a-GaZnO (Ga:Zn = 1:5), O atom (neighbours Zn at 1.93 Å (which has 4 O), Zn at 1.96 Å (4 O), Zn at 2.06 Å (5 O), Zn at 2.07 Å (5 O)), defect-free, quenched sample 2, 1 eV broadening, energy scale calibrated to ZnO's measured peak by LAK with a full core hole on r2SCAN geometries (remark: not checked against measurements; a learned potential made the glass) → peak cross-section of the O K-edge absorption (1st of 4 peaks) 0.82 Mb, peak cross-section of the O K-edge absorption (2nd of 4 peaks) 0.84 Mb, peak cross-section of the O K-edge absorption (3rd of 4 peaks) 0.51 Mb, peak cross-section of the O K-edge absorption (4th of 4 peaks) 0.67 Mb
amorphous indium gallium zinc oxide with an atomic ratio of In:Ga:Zn = 1:4:1, O atom (neighbours Ga at 1.83 Å (which has 4 O), Ga at 1.97 Å (5 O), In at 2.16 Å (5 O); 3.82 Å from the defect) at an O vacancy (charge 0; the missing O was bonded to 1 Ga and 2 Zn; nearest metals Zn at 1.5 Å, Ga at 1.7 Å, Zn at 1.9 Å, Ga at 3.2 Å and In at 3.6 Å), 1 eV broadening, energy scale calibrated to ZnO's measured peak by LAK with a full core hole on r2SCAN geometries (remark: not checked against measurements; a learned potential made the glass; includes a lasting rearrangement of the glass) → peak cross-section of the O K-edge absorption (1st of 2 peaks) 1.09 Mb, peak cross-section of the O K-edge absorption (2nd of 2 peaks) 0.71 Mb
amorphous indium gallium zinc oxide with an atomic ratio of In:Ga:Zn = 1:1:4, O atom (of a hydroxyl; neighbours Ga at 1.92 Å (which has 5 O), Zn at 2.00 Å (4 O), In at 2.35 Å (6 O); H at 1.008 Å; 1.01 Å from the defect) at interstitial H (charge +1; as a hydroxyl; nearest metals Zn at 2.4 Å, Ga at 2.4 Å, Zn at 2.6 Å, In at 2.7 Å and Ga at 2.8 Å), 1 eV broadening, energy scale calibrated to ZnO's measured peak by r2SCAN with a full core hole (remark: not checked against measurements; a learned potential made the glass; includes a lasting rearrangement of the glass) → peak cross-section of the O K-edge absorption (1st of 3 peaks) 0.98 Mb, peak cross-section of the O K-edge absorption (2nd of 3 peaks) 1.53 Mb, peak cross-section of the O K-edge absorption (3rd of 3 peaks) 0.41 Mb
amorphous In-Ga-Zn oxide (In:Ga:Zn = 2:3:1), O atom (neighbours Zn at 1.90 Å (which has 4 O), Ga at 2.06 Å (5 O), In at 2.15 Å (6 O), In at 2.33 Å (6 O)), defect-free, quenched sample 6, rearranged to a lower form, 1 eV broadening, energy scale calibrated to ZnO's measured peak by r2SCAN with a full core hole (remark: not checked against measurements; a learned potential made the glass) → peak cross-section of the O K-edge absorption (1st of 3 peaks) 1.21 Mb, peak cross-section of the O K-edge absorption (2nd of 3 peaks) 0.79 Mb, peak cross-section of the O K-edge absorption (3rd of 3 peaks) 0.37 Mb
amorphous indium gallium zinc oxide with an atomic ratio of In:Ga:Zn = 3:2:1, O atom (of a hydroxyl; neighbours Zn at 2.14 Å (which has 5 O), In at 2.18 Å (5 O), In at 2.36 Å (6 O), In at 2.50 Å (6 O); H at 0.978 Å; 0.98 Å from the defect) at interstitial H (charge +1; as a hydroxyl; nearest metals In at 2.3 Å, In at 2.5 Å, In at 2.6 Å, Zn at 2.7 Å and In at 2.8 Å), 1 eV broadening, energy scale calibrated to ZnO's measured peak by r2SCAN with a full core hole (remark: not checked against measurements; a learned potential made the glass) → peak cross-section of the O K-edge absorption (1st of 3 peaks) 1.35 Mb, peak cross-section of the O K-edge absorption (2nd of 3 peaks) 0.91 Mb, peak cross-section of the O K-edge absorption (3rd of 3 peaks) 0.36 Mb
amorphous indium gallium zinc oxide with an atomic ratio of In:Ga:Zn = 3:1:1, O atom (neighbours In at 2.04 Å (which has 4 O), In at 2.05 Å (6 O), In at 2.10 Å (5 O)), defect-free, quenched sample 6, 1 eV broadening, energy scale calibrated to ZnO's measured peak by LAK with a full core hole on r2SCAN geometries (remark: not checked against measurements; a learned potential made the glass) → peak cross-section of the O K-edge absorption (1st of 3 peaks) 1.13 Mb, peak cross-section of the O K-edge absorption (2nd of 3 peaks) 0.88 Mb, peak cross-section of the O K-edge absorption (3rd of 3 peaks) 0.40 Mb
a-InZnO (In:Zn = 1:3), O atom (neighbours In at 2.16 Å (which has 5 O), In at 2.21 Å (5 O), In at 2.32 Å (5 O), Zn at 2.48 Å (5 O); 1.65 Å from the defect) at an O vacancy (charge +2; the missing O was bonded to 3 In and 1 Zn; nearest metals In at 2.0 Å, Zn at 2.3 Å, In at 2.4 Å, In at 2.7 Å and In at 3.5 Å), 1 eV broadening, energy scale calibrated to ZnO's measured peak by r2SCAN with a full core hole (remark: not checked against measurements; a learned potential made the glass; includes a lasting rearrangement of the glass) → peak cross-section of the O K-edge absorption (1st of 3 peaks) 0.98 Mb, peak cross-section of the O K-edge absorption (2nd of 3 peaks) 0.77 Mb, peak cross-section of the O K-edge absorption (3rd of 3 peaks) 0.74 Mb
melt-quenched amorphous InGaZnO<sub>4</sub> (quench rate 3 K/ps), O atom (neighbours Zn at 1.94 Å (which has 4 O), Zn at 1.95 Å (4 O), Zn at 2.01 Å (4 O), In at 2.11 Å (6 O)), defect-free, quenched sample 7, 1 eV broadening, energy scale calibrated to ZnO's measured peak by r2SCAN with a full core hole (remark: not checked against measurements; a learned potential made the glass) → peak cross-section of the O K-edge absorption (1st of 2 peaks) 1.29 Mb, peak cross-section of the O K-edge absorption (2nd of 2 peaks) 0.77 Mb